Simulation summary

According to PBE+D3(BJ), BiSbI6 in P312, trigonal has a bulk modulus of 11 GPa.
According to DFT-PBE, L12-ordered AgAu3 has a bulk modulus of 127 GPa.
According to EAM (force field), CoNiCu2 in Pmmm, orthorhombic has a bulk modulus of 146 GPa.
At the DFT-PBE level, Sr2Ca2AsPBr2 in I4/mmm, tetragonal shows a bulk modulus of 39 GPa.